First-principles data

Task: estimate the hybrid DFT (HSE06) result for Cr on the Si site (Cr_Si) in Mg2SiO4 (space group Cmc21, orthorhombic) (1/6 substitution).
Answer: lattice parameter a 2.775 Å, b-axis lattice constant 9.404 Å, lattice parameter c 9.403 Å, ⟨dNN⟩ (dopant site, 6-fold coordination) 1.909 Å and ΔV/V (per-atom volumes) 1.407 %

Q: What does DFT (r2SCAN) give for Au substituting for Si in chalcopyrite MgSiAs2 (space group I-42d) (6.25% Au)?
A: The lattice parameter a is 5.951 Å, the lattice parameter c is 10.61 Å, the ⟨dNN⟩ (dopant site, 4-fold coordination) is 2.507 Å and the ΔV/V (per-atom volumes) is 0.431 %.

Q: What does DFT (r2SCAN) give for KFeMo2O8 (space group P-3m1)?
A: The lattice parameter a is 5.685 Å and the lattice parameter c is 7.056 Å.

Q: What does DFT (r2SCAN) give for Ni on the Fe site (Ni_Fe) (9-fold site) in HfFe5B2 (space group Immm, orthorhombic) (1/15 substitution)?
A: The lattice parameter a is 3.212 Å, the b-axis lattice constant is 6.538 Å, the lattice parameter c is 8.380 Å, the ⟨dNN⟩ (dopant site, 9-fold coordination) is 2.363 Å and the ΔV/V (per-atom volumes) is -0.413 %.

Q: What does r²SCAN+D3(BJ) give for Zn on the Hg site (Zn_Hg) in HHgOF (space group P212121, orthorhombic) (1/8 substitution)?
A: The lattice parameter a is 4.871 Å, the b-axis lattice constant is 5.818 Å, the lattice parameter c is 6.828 Å, the ⟨dNN⟩ (dopant site, 2-fold coordination) is 2.010 Å and the ΔV/V (per-atom volumes) is -3.758 %.

Q: What does DFT (r2SCAN) give for P on the Sb site (P_Sb) (next to 3 Al and 1 Ga) in GaAl4As2Sb3 (space group R3m, rhombohedral) (1/12 substitution)?
A: The lattice parameter a is 4.198 Å, the lattice parameter c is 51.39 Å, the ⟨dNN⟩ (dopant site, 4-fold coordination) is 2.418 Å and the ΔV/V (per-atom volumes) is -1.857 %.

Task: estimate the DFT (r2SCAN) result for Cu on the Ca site (Cu_Ca) in cubic inverse perovskite Ca3GeO (1/21 substitution).
Answer: lattice parameter a 4.680 Å, ⟨dNN⟩ (dopant site, 2-fold coordination) 2.185 Å and ΔV/V (per-atom volumes) -1.577 %

Q: What does DFT (r2SCAN) give for Sb substituting for S in NaIrS2 (space group R-3m) (1 in 26)?
A: The lattice parameter a is 3.664 Å, the lattice parameter c is 18.61 Å, the ⟨dNN⟩ (dopant site, 3-fold coordination) is 2.563 Å and the ΔV/V (per-atom volumes) is 1.607 %.

Q: What does DFT-PBEsol give for P on the Se site (P_Se) in Hg3Se2Cl2 (space group I213, cubic) (1/8 substitution)?
A: The lattice parameter a is 9.129 Å, the ⟨dNN⟩ (dopant site, 3-fold coordination) is 2.410 Å and the ΔV/V (per-atom volumes) is 1.196 %.

Task: estimate the DFT (r2SCAN) result for Pb3Sn2S3Se2 (space group Cm, monoclinic).
Answer: lattice parameter a 7.331 Å, b-axis lattice constant 4.241 Å and lattice parameter c 17.49 Å

Task: estimate the DFT (r2SCAN) result for In on the Mg site (In_Mg) in Rb2MgMnF6 (space group Fm-3m, cubic) (1/4 substitution).
Answer: lattice parameter a 8.423 Å, ⟨dNN⟩ (dopant site, 6-fold coordination) 2.227 Å and ΔV/V (per-atom volumes) 5.148 %

Task: estimate the DFT (r2SCAN) result for Ge3Si (space group C2/m, monoclinic).
Answer: lattice parameter a 25.98 Å, b-axis lattice constant 3.972 Å, lattice parameter c 6.864 Å and interaxial angle β in the conventional cell 95.00 °

Q: What does DFT-PBEsol give for CsO3 (space group P21/c)?
A: The lattice parameter a is 6.878 Å, the b-axis lattice constant is 6.011 Å, the lattice parameter c is 9.157 Å, the ρ is 3.757 g/cm³, the average distance from each atom to its closest neighbor is 1.779 Å and the interaxial angle β in the conventional cell is 122.4 °.

Task: estimate the DFT (r2SCAN) result for Ga on the Al site (Ga_Al) in InAlAsSb (space group R3m, rhombohedral) (1/7 substitution).
Answer: lattice parameter a 4.344 Å, lattice parameter c 21.20 Å, ⟨dNN⟩ (dopant site, 4-fold coordination) 2.603 Å and ΔV/V (per-atom volumes) -0.112 %

Q: What does r²SCAN+D3(BJ) give for Hf4S2Se5Te (space group Pm, monoclinic)?
A: The lattice parameter a is 6.482 Å, the b-axis lattice constant is 3.747 Å and the lattice parameter c is 12.60 Å.

Q: What does DFT (r2SCAN) give for Au on the Pt site (Au_Pt) in Ti2Pt2InBi (space group Fdd2, orthorhombic) (1/8 substitution)?
A: The lattice parameter a is 8.888 Å, the b-axis lattice constant is 8.875 Å, the lattice parameter c is 12.61 Å, the ⟨dNN⟩ (dopant site, 8-fold coordination) is 2.767 Å and the ΔV/V (per-atom volumes) is 1.123 %.

Q: What does DFT (r2SCAN) give for Sr2AgCuAs2 (space group P-6m2, hexagonal)?
A: The lattice parameter a is 4.407 Å and the lattice parameter c is 8.460 Å.

Task: estimate the DFT-PBEsol result for a (100) film of W3Al8 (about 13 Å thick ({320} on the underlying tetragonal axes)).
Answer: lattice parameter a 3.659 Å, b-axis lattice constant 10.02 Å, average distance from each atom to its closest neighbor 2.634 Å and geometric thickness (center to center of the outermost atoms) 12.93 Å

Q: What does DFT-PBEsol give for Br substituting for B (5-fold site) in MgB4 (space group Pnma) (1 in 32)?
A: The lattice parameter a is 5.650 Å, the b-axis lattice constant is 4.407 Å, the lattice parameter c is 7.534 Å and the ΔV/V (per-atom volumes) is 6.101 %.

Q: What does hybrid DFT (HSE06) give for Cs4KH5 (space group R-3m, rhombohedral)?
A: The lattice parameter a is 4.418 Å, the lattice parameter c is 54.48 Å, the ρ is 3.114 g/cm³, the average distance from each atom to its closest neighbor is 3.112 Å and the minimum interatomic distance is 2.985 Å.

Q: What does DFT (r2SCAN) give for In substituting for Ir in MoIr3 (space group P63/mmc) (1 in 18)?
A: The lattice parameter a is 5.526 Å, the lattice parameter c is 4.421 Å, the ⟨dNN⟩ (dopant site, 12-fold coordination) is 2.791 Å and the ΔV/V (per-atom volumes) is 1.578 %.

Task: estimate the DFT (r2SCAN) result for Te on the In site (Te_In) in chalcopyrite CuInS2 (space group I-42d, tetragonal) (1/8 substitution).
Answer: lattice parameter a 5.547 Å, lattice parameter c 11.17 Å, ⟨dNN⟩ (dopant site, 4-fold coordination) 2.747 Å and ΔV/V (per-atom volumes) 1.285 %

Task: estimate the DFT (r2SCAN) result for Ge on the Si site (Ge_Si) in ScZr4TiSi4 (space group P4/m, tetragonal) (1/16 substitution).
Answer: lattice parameter a 6.979 Å, lattice parameter c 3.755 Å, ⟨dNN⟩ (dopant site, 9-fold coordination) 2.770 Å and ΔV/V (per-atom volumes) 0.264 %

Q: What does DFT-PBEsol give for Pd3Ni3GeSi2 (space group P31m, trigonal)?
A: The lattice parameter a is 6.106 Å and the lattice parameter c is 3.517 Å.